Computed values

compound; case; method; remark; result
a-Al2O3 (7.2 OH/nm²); "reaction O-H* + HfCl4 → O-HfCl3* + HCl at a full inhibitor layer of ethanol (bound by EtOH + OH* → C2H5O* + H2O; 5.4 per nm²), less one molecule per cell,, cell footprint 1.11 nm², gas pressure set to 10 Pa"; transition-state theory on ωB97M-V//r2SCAN+rVV10; "not checked against measurements; one patch of a glass that a learned potential made; the slab has a lower form; with estimated vibrations"; "Arrhenius activation energy of the surface reaction starting from the adsorbed state at 250 °C 0.92 eV; decadic logarithm of the rate coefficient in s⁻¹ for reaction out of the adsorbed state at 250 °C 4.3; log10(k_−1/s⁻¹) for the reverse step at 250 °C 12.2; log10 of the reaction probability at 250 °C 0.0"
a-SiO2 (4.1 OH/nm²); "reaction MoF6 → MoF5* + F* at a full inhibitor layer of trimethoxy(propyl)silane (bound by Si(nPr)(OMe)3 + H* → SiC5H13O2* + CH4O; 2.8 per nm²), less one molecule per cell,, cell footprint 1.45 nm², gas pressure set to 10 Pa"; transition-state theory on optB88-vdW//r2SCAN+rVV10; "not checked against measurements; an unconfirmed saddle; one patch of a glass that a learned potential made; the slab has a lower form; with estimated vibrations"; "Arrhenius activation energy of the surface reaction starting from the adsorbed state at 400 °C 0.79 eV; decadic logarithm of the rate coefficient in s⁻¹ for reaction out of the adsorbed state at 400 °C 5.2; log₁₀ of the forward reaction rate per surface site (s⁻¹) at 400 °C, back reaction ignored -1.9"
β-Si3N4(0001) with 6.0 OH and 6.0 NH per nm²; "reaction O-H* + Ru(EtCp)2 → O-Ru(EtCp)* + EtCpH (Ru(EtCp)2 = bis(ethylcyclopentadienyl)ruthenium) at a full inhibitor layer of (dimethylamino)trimethylsilane (bound by SiMe3(NMe2) + H* → SiC3H9* + C2H7N; 2.0 per nm²), less one molecule per cell,, 1.50 nm² cell, gas at 10 Pa"; transition-state theory on r2SCAN+rVV10; "not checked against measurements; from a constrained structure, not a true saddle; the slab has a lower form; with estimated vibrations"; "Arrhenius activation energy of the surface reaction starting from the adsorbed state at 250 °C 1.33 eV; log10 of the prefactor of the reaction from the adsorbed state in s⁻¹ at 250 °C 13.2; decadic logarithm of the rate coefficient in s⁻¹ for reaction out of the adsorbed state at 250 °C 0.4; log10(k_−1/s⁻¹) for the reverse step at 250 °C 12.2; log10 of the reaction probability at 250 °C -16.0"
bare (0001) face of ruthenium; "reaction [C5H6O2]H* + Hf(MeCp)2Me(OMe) → [C5H6O2]Hf(MeCp)2(OMe)* + CH4 (Hf(MeCp)2Me(OMe) = methoxo(methyl)bis(methylcyclopentadienyl)hafnium) at a full inhibitor layer of acetylacetone (enol) (bound by Hacac → C5H7O2* + ½ H2; 2.5 per nm²), cell footprint 1.57 nm², gas pressure set to 10 Pa"; transition-state theory on r2SCAN+rVV10; "not checked against measurements; with estimated vibrations"; "Arrhenius activation energy of the surface reaction starting from the adsorbed state at 250 °C 1.18 eV; log10 of the prefactor of the reaction from the adsorbed state in s⁻¹ at 250 °C 10.5; decadic logarithm of the rate coefficient in s⁻¹ for reaction out of the adsorbed state at 250 °C -0.9; log10(k_−1/s⁻¹) for the reverse step at 250 °C -4.7; kB T² d ln k_des/dT for the gaseous product at 250 °C 0.30 eV; log10 of the attempt frequency for desorption of the volatile product in s⁻¹ at 250 °C 15.3"
Si(100)-2×1:H, with a single H on every dimer atom; reaction Si-H* + Si2H6 → Si-SiH3* + SiH4, cell footprint 1.18 nm², gas pressure set to 10 Pa; transition-state theory on rev-vdW-DF2//r2SCAN+rVV10; this method missed its lab check on sticking probabilities; "Arrhenius activation energy of the surface reaction starting from the adsorbed state at 250 °C 2.08 eV; decadic logarithm of the rate coefficient in s⁻¹ for reaction out of the adsorbed state at 250 °C -7.6; log10(k_−1/s⁻¹) for the reverse step at 250 °C -9.9; log10 of the reaction probability at 250 °C -20.8"
a-HfO2 (6.7 OH/nm²); "reaction [C2H3O2]* + Ru(tmm)(CO)3 → [C2H3O2]Ru(tmm)(CO)2* + CO (Ru(tmm)(CO)3 = tricarbonyl(trimethylenemethane)ruthenium) at a full inhibitor layer of acetic acid (bound by AcOH + OH* → C2H3O2* + H2O; 6.7 per nm²), cell footprint 1.19 nm², gas pressure set to 10 Pa"; transition-state theory on optB88-vdW//r2SCAN+rVV10; "not checked against measurements; an unconfirmed saddle; one patch of a glass that a learned potential made; with estimated vibrations"; "Arrhenius activation energy of the surface reaction starting from the adsorbed state at 250 °C 1.88 eV; decadic logarithm of the rate coefficient in s⁻¹ for reaction out of the adsorbed state at 250 °C -5.0; log10(k_−1/s⁻¹) for the reverse step at 250 °C 5.8; log10 of the reaction probability at 250 °C -15.7"
bare (100) face of copper; "reaction SiMe3(NMe2) → C5H14NSi* + H* (by C-H scission; SiMe3(NMe2) = (dimethylamino)trimethylsilane), cell footprint 1.01 nm², gas pressure set to 10 Pa"; transition-state theory on optB88-vdW//r2SCAN+rVV10; r2SCAN+rVV10 missed its lab check on sticking probabilities; "Arrhenius activation energy of the surface reaction starting from the adsorbed state at 250 °C 1.19 eV; decadic logarithm of the rate coefficient in s⁻¹ for reaction out of the adsorbed state at 250 °C 0.7; log10(k_−1/s⁻¹) for the reverse step at 250 °C 6.0; log10 of the reaction probability at 250 °C -9.2"
TiN(111) with a full monolayer of O at the next-layer N lattice sites and 1/3 ML H bonded to O; reaction O-H* + HfCp2Me2 → O-Hf(C5H5)2Me* + CH4 (HfCp2Me2 = bis(cyclopentadienyl)dimethylhafnium), cell footprint 0.93 nm², gas pressure set to 10 Pa; transition-state theory on optB88-vdW//r2SCAN+rVV10; "r2SCAN+rVV10 missed its lab check on sticking probabilities; a higher saddle may lie on the way"; "Arrhenius activation energy of the surface reaction starting from the adsorbed state at 250 °C 0.68 eV; decadic logarithm of the rate coefficient in s⁻¹ for reaction out of the adsorbed state at 250 °C 6.4; log10 of the reaction probability at 250 °C -2.4"
bare (110) face of tungsten; "reaction [C2H5S]* + MoCl5 → Cl* + [C2H5S]MoCl4 at a full inhibitor layer of ethanethiol (bound by EtSH → C2H5S* + ½ H2; 6.1 per nm²), cell footprint 1.48 nm², gas pressure set to 10 Pa"; transition-state theory on optB88-vdW//r2SCAN+rVV10; "not checked against measurements; each molecule is taken to wait as the bound ion; the adsorbed precursor is ionized, so this holds only at about one per cell; with estimated vibrations"; "Arrhenius activation energy of the surface reaction starting from the adsorbed state at 400 °C 2.30 eV; decadic logarithm of the rate coefficient in s⁻¹ for reaction out of the adsorbed state at 400 °C -5.9"
bare (0001) face of cobalt; "reaction SiMe3(NMe2) → C5H14NSi* + H* (by C-H scission; SiMe3(NMe2) = (dimethylamino)trimethylsilane), cell footprint 0.84 nm², gas pressure set to 10 Pa"; transition-state theory on r2SCAN+rVV10; this method missed its lab check on sticking probabilities; "Arrhenius activation energy of the surface reaction starting from the adsorbed state at 250 °C 0.56 eV; log10 of the prefactor of the reaction from the adsorbed state in s⁻¹ at 250 °C 13.8; decadic logarithm of the rate coefficient in s⁻¹ for reaction out of the adsorbed state at 250 °C 8.4; log10(k_−1/s⁻¹) for the reverse step at 250 °C 5.4; log10 of the reaction probability at 250 °C -0.5"
W native oxide, modeled as a-WO3 with 4.1 OH/nm²; "reaction MoCl5 → MoCl4* + Cl* at a full inhibitor layer of (dimethylamino)trimethylsilane (bound by SiMe3(NMe2) + H* → SiC3H9* + C2H7N; 2.7 per nm²), cell footprint 1.46 nm², gas pressure set to 10 Pa"; transition-state theory on rev-vdW-DF2//r2SCAN+rVV10; "not checked against measurements; a higher saddle may lie on the way; an unconfirmed saddle; one patch of a glass that a learned potential made; with estimated vibrations"; "Arrhenius activation energy of the surface reaction starting from the adsorbed state at 400 °C 1.18 eV; decadic logarithm of the rate coefficient in s⁻¹ for reaction out of the adsorbed state at 400 °C 2.3; log₁₀ of the forward reaction rate per surface site (s⁻¹) at 400 °C, back reaction ignored -8.0"
a-TiO2 (4.1 OH/nm²); "reaction O-H* + Hf(NMe2)4 → O-Hf(NMe2)3* + HNMe2 (Hf(NMe2)4 = tetrakis(dimethylamido)hafnium) at a full inhibitor layer of bis(dimethylamino)dimethylsilane (bound by SiMe2(NMe2)2 + H* → SiC4H12N* + C2H7N; 2.0 per nm²), cell footprint 1.46 nm², gas pressure set to 10 Pa"; transition-state theory on optB88-vdW//r2SCAN+rVV10; "not checked against measurements; from a constrained structure, not a true saddle; one patch of a glass that a learned potential made; the true top may be higher; with estimated vibrations"; "Arrhenius activation energy of the surface reaction starting from the adsorbed state at 250 °C 0.69 eV; decadic logarithm of the rate coefficient in s⁻¹ for reaction out of the adsorbed state at 250 °C 2.6; log10(k_−1/s⁻¹) for the reverse step at 250 °C 1.1; log10 of the reaction probability at 250 °C -6.4"